Relaxed structures from a DFT study of these cases:
- N on Si's site with added H near the interface of Si3N4 on Si(001)
- N on Si's site near the interface of Si3N4 on Si(001)

They can include metastable forms and reference structures, such as a clean host or a free molecule. Learned potentials proposed many of the starting structures, and made any amorphous part.

A periodic cell (H19N73Si162, charge -2), relaxed in r2SCAN:
254
Lattice="11.5491 0 0 0 11.5491 0 0.5542 0.4135 28.1478" pbc="T T T"
N 6.852 3.572 0.037
N 11.391 5.055 0.077
Si 6.559 8.974 0.058
N 6.548 10.663 0.119
H 0.144 5.992 0.316
N 4.041 3.971 0.464
N 4.153 0.241 0.566
Si 9.704 0.483 0.803
Si 9.914 4.594 0.982
Si 9.712 8.491 0.979
Si 2.48 3.501 1.152
Si 5.639 3.847 1.238
Si 2.543 11.548 1.242
Si 2.815 7.767 1.334
Si 5.64 11.443 1.421
Si 5.204 7.863 1.553
Si 9.953 2.408 2.214
Si 2.132 5.713 2.36
Si 9.763 6.429 2.382
Si 9.625 10.238 2.483
Si 5.981 1.954 2.585
Si 5.883 5.863 2.56
Si 2.154 9.673 2.584
Si 2.261 1.844 2.698
Si 5.709 9.703 2.94
Si 8.023 2.211 3.734
Si 0.182 6.108 3.702
Si 0.193 2.21 3.768
Si 7.885 6.13 3.818
Si 0.092 9.932 3.774
Si 3.945 5.857 3.932
Si 7.821 9.886 3.96
Si 4.131 1.983 4.057
Si 3.828 9.77 4.231
Si 7.918 4.135 5.126
Si 0.178 4.164 5.105
Si 0.155 0.3 5.172
Si 7.875 0.305 5.231
Si 0.164 7.971 5.155
Si 4.033 3.983 5.307
Si 7.896 7.978 5.327
Si 3.889 7.787 5.423
Si 4.002 0.161 5.49
Si 9.824 4.137 6.513
Si 9.806 0.259 6.575
Si 2.053 4.112 6.565
Si 6.006 4.072 6.569
Si 5.923 7.89 6.629
Si 5.997 0.205 6.696
Si 2.004 0.281 6.658
Si 1.923 7.984 6.735
Si 9.892 7.997 6.671
Si 9.808 2.22 7.887
Si 2.033 2.223 7.961
Si 5.964 2.173 7.977
Si 2.029 5.992 7.981
Si 5.958 5.964 7.97
Si 9.816 6.011 7.956
Si 5.945 9.785 8.013
Si 10.092 9.975 8.043
Si 1.73 9.972 8.062
N 11.679 10.38 8.869
Si 11.677 2.137 9.316
Si 3.995 2.155 9.291
Si 7.908 2.16 9.301
Si 3.991 5.971 9.294
Si 7.883 5.962 9.317
Si 3.854 9.794 9.292
Si 7.997 9.758 9.326
Si 11.701 5.859 9.361
H 11.709 8.831 10.233
Si 11.679 11.548 10.268
Si 4.003 0.175 10.59
Si 7.874 0.182 10.59
Si 11.71 3.987 10.746
Si 3.99 4.065 10.677
Si 7.877 4.061 10.711
Si 7.886 7.827 10.742
Si 3.968 7.858 10.706
Si 11.715 7.551 10.963
Si 2 11.626 11.799
Si 9.857 11.557 11.82
Si 5.935 0.208 11.905
Si 5.912 4.063 12.032
Si 2.103 4.018 12.094
Si 9.789 4.005 12.09
Si 5.905 7.829 12.073
Si 2.146 7.717 12.21
Si 9.739 7.672 12.193
Si 9.832 1.944 13.186
Si 2.097 1.986 13.262
Si 5.874 2.098 13.298
Si 9.793 9.71 13.319
Si 2.053 9.803 13.296
Si 5.966 9.855 13.264
Si 5.871 5.894 13.54
Si 9.767 5.818 13.642
Si 2.149 5.833 13.653
Si 7.87 1.957 14.483
Si 11.717 1.974 14.565
Si 4.027 10.001 14.551
Si 3.99 2.129 14.744
Si 7.862 9.712 14.653
Si 11.697 9.748 14.696
Si 7.777 5.787 14.938
Si 11.749 5.879 15.009
Si 4.033 5.878 15.133
Si 7.839 11.682 15.914
Si 4.106 8.194 15.958
Si 11.634 11.69 16.01
Si 3.999 0.249 16.119
Si 7.861 3.676 16.056
Si 11.713 3.738 16.085
Si 7.763 7.836 16.13
Si 11.829 7.953 16.24
Si 3.987 3.746 16.541
H 9.582 9.766 17.158
Si 9.674 0.65 17.271
Si 9.793 3.111 17.269
Si 9.725 8.275 17.301
Si 5.899 8.507 17.446
Si 2.348 8.667 17.385
Si 6.017 11.671 17.375
Si 1.981 11.764 17.391
Si 6.166 3.173 17.617
Si 1.806 3.281 17.716
N 6.058 10.105 18.18
N 2.104 10.23 18.268
N 6.276 1.515 18.455
N 1.621 1.617 18.485
N 2.766 7.428 18.552
N 5.658 7.356 18.736
H 6.36 6.62 18.756
N 9.804 3.972 18.861
N 6.647 4.307 18.923
N 1.337 4.506 18.931
H 11.578 7.17 18.908
H 6.803 10.067 18.886
N 4.017 5.091 19.428
Si 4.177 6.825 19.398
N 11.123 9.876 19.45
Si 9.92 11.143 19.389
Si 1.352 7.325 19.54
Si 9.813 8.699 19.604
Si 8.225 4.049 19.651
Si 11.329 4.231 19.742
Si 1.237 10.136 19.792
Si 0.775 1.352 20.043
N 8.738 10.065 20.114
N 10.661 0.853 20.229
Si 6.414 1.67 20.204
Si 5.371 4.287 20.165
Si 2.469 4.882 20.25
H 10.041 1.64 20.388
N 7.822 2.607 20.608
N 1.625 8.721 20.558
N 5.103 2.694 20.686
N 0.499 2.911 20.652
N 1.745 6.32 20.816
N 1.583 11.523 20.813
H 4 10.244 20.87
N 9.292 7.753 20.986
H 6.13 8.668 21.03
N 8.392 5.039 21.067
N 4.156 7.165 21.18
N 10.95 5.059 21.254
N 5.992 0.556 21.503
Si 2.577 7.713 21.53
N 5.783 5.089 21.647
H 6.52 5.78 21.582
Si 8.349 9.212 21.593
Si 9.592 6.141 21.67
N 6.621 9.213 21.738
N 3.092 4.366 21.803
N 3.988 10.392 21.881
Si 11.248 3.483 22.034
Si 8.296 3.583 21.98
Si 4.885 1.793 22.146
Si 4.289 5.694 22.198
Si 2.65 11.469 22.225
Si 5.7 10.57 22.289
N 3.17 1.572 22.359
N 9.783 2.775 22.374
H 11.595 8.762 22.477
Si 2.504 3.105 22.83
H 11.027 11.571 22.796
N 11.309 7.976 23.05
N 2.414 8.079 23.117
N 0.819 3.046 23.212
N 8.966 9.542 23.223
N 9.291 6.414 23.408
N 7.989 3.81 23.695
N 8.222 0.947 23.847
N 5.441 2.039 23.805
Si 9.817 8.086 23.826
N 2.099 10.841 23.805
N 10.894 11.527 23.806
Si 9.104 2.418 23.897
N 4.221 5.944 23.902
Si 1.104 7.435 23.935
N 6.051 10.827 23.997
N 1.357 5.791 24.085
H 4.442 7.931 24.23
Si 9.229 11.084 24.173
Si 2.67 9.25 24.318
Si 6.587 0.886 24.436
N 3.082 3.532 24.367
H 0.598 5.277 24.525
Si 8.388 5.328 24.47
Si 2.827 5.207 24.737
N 4.305 8.828 24.687
Si 11.982 2.753 24.837
Si 0.802 11.549 24.773
N 7.041 6.308 24.871
Si 5.494 5.646 25.01
N 10.275 2.52 25.066
Si 4.468 2.801 25.063
N 1.403 8.44 25.327
Si 5.561 9.775 25.286
N 1.296 1.497 25.526
N 10.094 8.406 25.55
N 5.238 4.147 25.784
N 8.808 10.847 25.847
N 11.94 4.094 25.899
N 9.104 4.888 26.003
N 11.892 10.725 26.145
N 6.576 1.018 26.177
N 3.926 1.737 26.304
Si 10.299 3.729 26.25
N 6.979 8.853 26.265
Si 11.662 9.048 26.267
Si 6.766 7.093 26.429
Si 8.814 9.236 26.352
N 2.813 5.351 26.474
N 4.743 10.59 26.512
N 5.191 6.531 26.551
Si 2.309 1.734 26.939
Si 8.001 0.404 27.028
Si 5.037 0.642 27
H 4.052 10.041 27.006
Si 4.442 5.077 27.067
Si 1.413 4.592 27.156
H 10.255 3.271 27.633
Si 8.585 5.108 27.679
N 7.795 6.608 27.666
Si 11.994 11.097 27.828
N 9.04 1.348 27.879
N 2.067 3.203 27.926
H 2.987 8.368 28.049
N 11.597 9.265 28.027
N 2.037 11.903 27.989
H 7.736 3.014 28.136
H 8.37 7.34 28.073
N 8.838 9.024 28.06

A periodic cell (H19N73Si162, charge -1, net moment 1 μB), relaxed in r2SCAN:
254
Lattice="11.5491 0 0 0 11.5491 0 0.5542 0.4135 28.1478" pbc="T T T"
H 7.208 2.596 0.002
N 6.877 3.566 0.048
N 11.412 5.05 0.09
Si 6.574 8.968 0.052
N 6.569 10.657 0.126
H 0.142 6.003 0.293
N 4.062 3.975 0.47
N 4.175 0.24 0.577
Si 9.723 0.48 0.803
Si 9.931 4.59 0.984
Si 9.726 8.488 0.979
Si 2.504 3.493 1.147
Si 5.66 3.845 1.239
Si 2.564 11.546 1.244
Si 2.832 7.757 1.335
Si 5.664 11.44 1.422
Si 5.225 7.862 1.559
Si 9.97 2.404 2.217
Si 2.143 5.699 2.355
Si 9.776 6.422 2.392
Si 9.643 10.231 2.489
Si 6.01 1.954 2.585
Si 5.9 5.865 2.572
Si 2.18 9.669 2.584
Si 2.29 1.845 2.7
Si 5.736 9.701 2.946
Si 8.046 2.204 3.75
Si 0.202 6.099 3.704
Si 0.222 2.221 3.76
Si 7.905 6.128 3.843
Si 0.116 9.933 3.772
Si 3.955 5.843 3.935
Si 7.846 9.882 3.976
Si 4.164 1.984 4.055
Si 3.854 9.771 4.231
Si 7.938 4.127 5.143
Si 0.186 4.161 5.119
Si 0.201 7.966 5.141
Si 0.202 0.311 5.152
Si 7.907 0.295 5.25
Si 4.047 3.976 5.316
Si 3.915 7.777 5.402
Si 7.927 7.98 5.351
Si 4.041 0.169 5.478
Si 9.833 4.144 6.542
Si 2.05 0.291 6.641
Si 9.865 0.283 6.563
Si 2.064 4.108 6.575
Si 6.019 4.058 6.577
Si 5.936 7.86 6.627
Si 6.018 0.196 6.711
Si 1.961 7.969 6.724
Si 9.946 7.976 6.658
Si 9.821 2.217 7.915
Si 10.373 9.995 7.942
Si 2.035 2.215 7.968
Si 5.967 2.163 7.989
Si 5.956 5.948 7.986
Si 2.017 5.99 7.995
Si 9.849 6.018 7.992
Si 5.826 9.758 7.998
Si 1.849 9.979 8.055
N 0.295 10.389 8.848
H 9.205 9.848 8.951
Si 7.905 2.141 9.311
Si 11.69 2.122 9.34
Si 3.991 2.161 9.297
Si 3.986 5.97 9.302
Si 7.883 5.953 9.326
Si 3.857 9.779 9.331
Si 11.714 5.948 9.428
Si 7.479 9.702 9.611
Si 11.737 11.507 10.271
Si 4.008 0.181 10.598
Si 7.835 0.194 10.645
Si 11.711 4.023 10.737
Si 3.982 4.068 10.688
Si 7.873 4.051 10.719
Si 3.948 7.839 10.733
Si 7.816 7.747 10.839
Si 11.705 7.863 10.762
Si 9.868 11.513 11.797
Si 2.023 11.63 11.832
Si 5.912 0.215 11.961
Si 5.899 4.066 12.05
Si 2.09 4.033 12.101
Si 9.795 4.012 12.088
Si 2.041 7.736 12.137
Si 9.814 7.687 12.114
Si 5.849 7.779 12.145
Si 9.835 1.932 13.154
Si 2.092 2.002 13.274
Si 5.854 2.112 13.333
Si 9.783 9.684 13.313
Si 2.054 9.788 13.294
Si 5.953 9.838 13.287
Si 9.762 5.848 13.61
Si 2.133 5.869 13.626
Si 5.836 5.864 13.601
Si 7.875 1.942 14.47
Si 11.705 1.965 14.559
Si 4.013 9.985 14.566
Si 7.859 9.697 14.66
Si 11.69 9.737 14.687
Si 3.971 2.139 14.765
Si 7.783 5.779 14.936
Si 11.738 5.873 14.984
Si 3.992 5.855 15.151
Si 7.842 11.674 15.91
Si 7.869 3.661 16.048
Si 4.099 8.175 15.964
Si 11.631 11.678 16.003
Si 3.997 0.242 16.122
Si 11.707 3.736 16.076
Si 7.761 7.82 16.136
Si 11.824 7.939 16.233
Si 3.973 3.746 16.569
H 9.597 9.755 17.139
Si 9.676 0.637 17.273
Si 9.794 3.104 17.271
Si 9.727 8.265 17.301
Si 5.896 8.492 17.446
Si 2.342 8.648 17.389
Si 6.02 11.66 17.379
Si 1.976 11.753 17.392
Si 6.169 3.153 17.624
Si 1.8 3.27 17.722
N 6.061 10.092 18.172
N 2.099 10.216 18.261
N 6.285 1.498 18.461
N 1.611 1.604 18.481
N 2.762 7.412 18.554
N 5.656 7.345 18.735
H 6.365 6.617 18.766
N 9.809 3.961 18.863
N 6.655 4.293 18.919
N 1.337 4.497 18.932
H 11.576 7.16 18.915
H 6.801 10.054 18.884
N 4.019 5.078 19.428
Si 4.177 6.812 19.399
Si 9.922 11.134 19.396
Si 1.35 7.312 19.547
N 11.125 9.868 19.451
Si 9.815 8.691 19.605
Si 8.23 4.039 19.655
Si 11.332 4.221 19.747
Si 1.24 10.124 19.793
Si 0.775 1.341 20.047
N 8.739 10.057 20.116
N 10.662 0.844 20.235
Si 6.422 1.658 20.21
Si 5.376 4.275 20.164
Si 2.473 4.87 20.254
H 10.043 1.629 20.405
N 7.828 2.598 20.613
N 1.629 8.711 20.56
N 5.11 2.682 20.688
N 0.506 2.901 20.656
N 1.75 6.308 20.821
N 1.59 11.513 20.811
H 4.008 10.227 20.878
N 9.299 7.746 20.988
H 6.133 8.653 21.045
N 8.398 5.03 21.069
N 4.161 7.155 21.179
N 10.955 5.05 21.257
N 6.001 0.548 21.511
Si 2.583 7.704 21.533
N 5.791 5.08 21.643
H 6.527 5.771 21.577
Si 8.354 9.204 21.597
Si 9.599 6.134 21.671
N 6.627 9.204 21.746
N 3.1 4.357 21.807
N 3.996 10.383 21.887
Si 11.256 3.475 22.038
Si 8.303 3.575 21.985
Si 4.893 1.785 22.151
Si 4.298 5.685 22.198
Si 2.658 11.461 22.226
Si 5.708 10.561 22.296
N 3.178 1.563 22.364
N 9.791 2.768 22.379
H 11.607 8.754 22.476
Si 2.514 3.097 22.834
H 11.04 11.566 22.802
N 11.32 7.971 23.053
N 2.425 8.072 23.119
N 0.828 3.04 23.217
N 8.976 9.536 23.228
N 9.302 6.409 23.41
N 8 3.806 23.701
N 5.451 2.033 23.81
Si 9.829 8.081 23.827
N 2.108 10.835 23.809
N 10.905 11.523 23.812
N 8.233 0.942 23.854
Si 9.114 2.413 23.902
N 4.234 5.938 23.903
Si 1.115 7.429 23.937
N 6.061 10.821 24.005
N 1.369 5.785 24.089
H 4.452 7.928 24.239
Si 9.24 11.079 24.175
Si 2.679 9.245 24.319
Si 6.598 0.881 24.439
N 3.092 3.525 24.373
H 0.608 5.269 24.52
Si 8.4 5.324 24.472
Si 2.839 5.201 24.739
N 4.313 8.824 24.698
Si 11.993 2.748 24.843
Si 0.814 11.543 24.776
N 7.055 6.306 24.877
Si 5.507 5.644 25.01
N 10.285 2.516 25.073
Si 4.481 2.798 25.066
N 1.415 8.432 25.331
Si 5.568 9.773 25.293
N 1.307 1.491 25.535
N 10.107 8.4 25.554
N 5.252 4.144 25.788
N 11.954 4.087 25.908
N 8.825 10.843 25.855
N 9.12 4.89 26.007
N 6.59 1.013 26.184
N 11.907 10.719 26.151
N 3.941 1.736 26.314
Si 10.311 3.728 26.253
N 6.993 8.85 26.28
Si 11.676 9.041 26.268
Si 6.779 7.087 26.434
Si 8.831 9.231 26.356
N 2.827 5.346 26.479
N 4.76 10.586 26.526
N 5.203 6.53 26.555
Si 2.322 1.73 26.942
Si 8.017 0.4 27.03
Si 5.053 0.641 27.004
H 4.051 10.046 27.004
Si 4.457 5.076 27.067
Si 1.428 4.589 27.16
H 10.26 3.271 27.638
Si 8.601 5.107 27.68
N 7.802 6.602 27.679
Si 12.012 11.09 27.83
N 9.05 1.343 27.893
N 2.081 3.2 27.937
N 11.614 9.259 28.034
N 2.053 11.899 27.999
H 8.385 7.334 28.074
H 3.008 8.356 28.05
N 8.854 9.017 28.067

A periodic cell (H19N73Si162, charge -1, net moment 1 μB), relaxed in r2SCAN:
254
Lattice="11.5491 0 0 0 11.5491 0 0.5542 0.4135 28.1478" pbc="T T T"
H 7.182 2.6 -0.002
N 6.853 3.571 0.047
N 11.396 5.055 0.082
Si 6.558 8.974 0.051
N 6.551 10.663 0.124
H 0.13 6.004 0.294
N 4.038 3.976 0.469
N 4.154 0.243 0.571
Si 9.705 0.484 0.8
Si 9.916 4.593 0.979
Si 9.711 8.492 0.976
Si 2.479 3.499 1.151
Si 5.636 3.849 1.239
Si 2.544 11.55 1.243
Si 2.811 7.767 1.337
Si 5.642 11.444 1.42
Si 5.204 7.868 1.555
Si 9.952 2.408 2.213
Si 2.127 5.712 2.362
Si 9.76 6.427 2.382
Si 9.623 10.237 2.484
Si 5.98 1.956 2.586
Si 5.878 5.868 2.563
Si 2.155 9.676 2.588
Si 2.263 1.845 2.703
Si 5.71 9.707 2.944
Si 8.023 2.213 3.733
Si 0.179 6.111 3.705
Si 0.192 2.211 3.77
Si 7.883 6.132 3.821
Si 0.09 9.934 3.775
Si 3.941 5.858 3.938
Si 7.821 9.89 3.966
Si 4.133 1.981 4.064
Si 3.83 9.778 4.234
Si 7.917 4.136 5.124
Si 0.174 4.165 5.106
Si 0.153 0.302 5.173
Si 7.873 0.311 5.232
Si 0.161 7.975 5.156
Si 4.035 3.983 5.307
Si 7.894 7.978 5.327
Si 3.889 7.794 5.42
Si 4.002 0.162 5.5
Si 9.819 4.142 6.514
Si 9.801 0.261 6.577
Si 2.052 4.115 6.561
Si 6.008 4.069 6.569
Si 5.923 7.891 6.629
Si 6 0.203 6.702
Si 2.001 0.285 6.661
Si 1.923 7.992 6.733
Si 9.888 8.003 6.67
Si 9.802 2.225 7.891
Si 2.025 2.227 7.962
Si 5.963 2.173 7.98
Si 2.029 5.998 7.977
Si 5.959 5.964 7.97
Si 9.818 6.017 7.958
Si 5.951 9.781 8.018
Si 1.731 9.978 8.075
Si 10.085 9.981 8.05
N 11.674 10.387 8.868
Si 11.671 2.146 9.316
Si 3.989 2.159 9.286
Si 7.903 2.161 9.305
Si 3.99 5.973 9.291
Si 7.883 5.964 9.317
Si 3.858 9.792 9.284
Si 7.997 9.759 9.323
Si 11.703 5.869 9.363
H 11.73 8.852 10.254
Si 11.679 11.554 10.261
Si 3.999 0.174 10.58
Si 7.872 0.181 10.588
Si 11.707 3.999 10.749
Si 3.986 4.068 10.674
Si 7.875 4.066 10.71
Si 7.89 7.83 10.74
Si 3.972 7.859 10.7
Si 11.727 7.56 10.964
Si 2.001 11.624 11.795
Si 9.857 11.553 11.815
Si 5.931 0.209 11.9
Si 5.906 4.068 12.032
Si 2.102 4.018 12.096
Si 9.786 4.009 12.092
Si 5.907 7.832 12.071
Si 2.155 7.713 12.213
Si 9.746 7.672 12.19
Si 9.835 1.944 13.181
Si 2.096 1.984 13.26
Si 5.874 2.099 13.293
Si 9.793 9.71 13.318
Si 2.051 9.803 13.294
Si 5.963 9.859 13.263
Si 5.872 5.898 13.541
Si 9.768 5.82 13.643
Si 2.156 5.83 13.655
Si 7.87 1.953 14.474
Si 4.024 9.999 14.548
Si 11.718 1.972 14.561
Si 3.99 2.128 14.737
Si 7.86 9.712 14.651
Si 11.696 9.745 14.694
Si 7.779 5.788 14.937
Si 11.753 5.875 15.004
Si 4.037 5.874 15.133
Si 7.84 11.683 15.909
Si 7.863 3.671 16.049
Si 4.105 8.194 15.955
Si 11.633 11.688 16.007
Si 4.001 0.248 16.115
Si 11.713 3.735 16.081
Si 7.764 7.835 16.129
Si 11.828 7.948 16.237
Si 3.989 3.744 16.542
H 9.598 9.762 17.134
Si 9.674 0.645 17.27
Si 9.793 3.112 17.268
Si 9.728 8.273 17.3
Si 5.898 8.504 17.445
Si 2.348 8.66 17.386
Si 6.019 11.668 17.376
Si 1.98 11.762 17.39
Si 6.17 3.166 17.621
Si 1.805 3.278 17.719
N 6.061 10.102 18.173
N 2.102 10.225 18.259
N 6.279 1.511 18.454
N 1.619 1.614 18.479
N 2.764 7.42 18.547
N 5.654 7.351 18.728
H 6.362 6.622 18.758
N 9.805 3.97 18.858
N 6.649 4.303 18.918
N 1.338 4.503 18.928
H 11.578 7.165 18.904
H 6.799 10.064 18.887
N 4.017 5.085 19.423
Si 4.176 6.819 19.396
N 11.123 9.874 19.444
Si 9.92 11.141 19.392
Si 1.351 7.32 19.539
Si 9.812 8.699 19.605
Si 8.226 4.047 19.652
Si 11.33 4.229 19.743
Si 1.238 10.132 19.789
Si 0.776 1.35 20.043
N 8.737 10.065 20.114
N 10.661 0.853 20.224
Si 6.416 1.667 20.207
Si 5.372 4.284 20.164
Si 2.471 4.878 20.251
H 10.042 1.638 20.394
N 7.823 2.606 20.606
N 1.627 8.718 20.552
N 5.104 2.69 20.684
N 0.502 2.909 20.65
N 1.746 6.316 20.814
N 1.585 11.52 20.807
H 4.001 10.239 20.872
N 9.292 7.752 20.983
H 6.125 8.658 21.041
N 8.393 5.037 21.066
N 4.156 7.162 21.175
N 10.95 5.057 21.252
N 5.993 0.554 21.505
Si 2.578 7.711 21.529
N 5.785 5.088 21.643
H 6.522 5.779 21.579
Si 8.348 9.211 21.595
Si 9.593 6.14 21.67
N 6.62 9.212 21.739
N 3.095 4.363 21.803
N 3.988 10.39 21.883
Si 11.249 3.48 22.034
Si 8.297 3.582 21.981
Si 4.885 1.792 22.147
Si 4.292 5.691 22.198
Si 2.651 11.467 22.225
Si 5.7 10.568 22.292
N 3.17 1.57 22.358
N 9.783 2.773 22.374
H 11.594 8.767 22.484
Si 2.505 3.103 22.831
H 11.028 11.57 22.798
N 11.308 7.974 23.048
N 2.413 8.078 23.114
N 0.82 3.044 23.212
N 8.966 9.541 23.225
N 9.291 6.413 23.408
N 7.99 3.81 23.695
N 8.221 0.947 23.85
N 5.44 2.038 23.806
Si 9.817 8.085 23.826
N 2.098 10.841 23.805
N 10.894 11.528 23.808
Si 9.104 2.417 23.897
N 4.223 5.943 23.901
Si 1.104 7.433 23.933
N 6.051 10.826 24
N 1.358 5.79 24.082
H 4.441 7.931 24.235
Si 9.229 11.084 24.174
Si 2.669 9.249 24.316
Si 6.587 0.886 24.437
N 3.082 3.531 24.368
H 0.598 5.275 24.519
Si 8.388 5.328 24.471
Si 2.828 5.206 24.735
N 4.303 8.829 24.691
Si 11.982 2.753 24.837
Si 0.802 11.549 24.773
N 7.043 6.309 24.875
Si 5.496 5.647 25.011
N 10.275 2.52 25.067
Si 4.468 2.802 25.064
N 1.403 8.438 25.326
Si 5.558 9.777 25.289
N 1.295 1.497 25.529
N 10.094 8.405 25.551
N 5.238 4.147 25.787
N 11.941 4.095 25.899
N 8.809 10.847 25.851
N 9.104 4.888 26.006
N 11.894 10.724 26.146
N 6.575 1.017 26.18
Si 10.3 3.73 26.25
N 3.926 1.74 26.309
N 6.979 8.854 26.274
Si 11.663 9.047 26.265
Si 6.766 7.091 26.433
Si 8.816 9.236 26.353
N 2.813 5.351 26.474
N 4.745 10.59 26.519
N 5.191 6.532 26.554
Si 2.307 1.735 26.94
Si 8.001 0.405 27.028
Si 5.037 0.644 27.001
H 4.04 10.047 27.001
Si 4.441 5.079 27.066
Si 1.413 4.593 27.155
H 10.26 3.273 27.635
Si 8.583 5.107 27.68
N 7.791 6.606 27.676
Si 11.995 11.095 27.827
N 9.036 1.35 27.886
N 2.064 3.205 27.933
N 11.597 9.265 28.029
N 2.036 11.904 27.995
H 8.373 7.338 28.072
H 2.984 8.365 28.053
N 8.838 9.023 28.063
